Calculations on the Li(i)–Mn(Ga) center in α-gallium nitride (charge 0, spin 5/2, about Cs symmetry, nucleus: Ga with 4 N at 1.91 to 1.97 Å, 3.04 Å from the atom with the most spin) with HSE06 (remark: the sign means little, as η is near 1) yield an e²qQ/h for ⁶⁹Ga of -6.50 MHz and an EFG asymmetry parameter η of 0.91.
Calculations on the F(O)–Ca(Ga) center in beta-gallium oxide (charge +1, spin 1/2, on the O site with 3 Ga at a mean 1.91 Å and the Ga site with 6 O at a mean 2.00 Å, about C1 symmetry, nucleus: Ga with 4 O at 1.80 to 1.90 Å, 1.9 Å from the atom with the most spin) with r2SCAN on HSE06 geometries yield an e²qQ/h for ⁶⁹Ga of 30.9 MHz and a Voronoi atomic spin population ρ of -0.005 electrons.